First-principles data

| Formula | Case | Method | Remark | Bader charge of the reacting Al atom at the transition state [e] | Bader charge of the reacting O atom at the transition state [e] | Bader charge of the reacting Hf atom at the transition state [e] | Bader charge of the reacting Cl atom at the transition state [e] |
|---|---|---|---|---|---|---|---|
| clean amorphous Al2O3 | reaction HfCl4 → HfCl3* + Cl* at a full inhibitor layer of (dimethylamino)trimethylsilane (bound by SiMe3(NMe2) → SiC4H12N* + CH3*; 0.9 per nm²), 1.11 nm² cell | r2SCAN+rVV10 | an unconfirmed saddle; one patch of a glass that a learned potential made | 2.58 | -1.71 | 2.55 | -0.70 |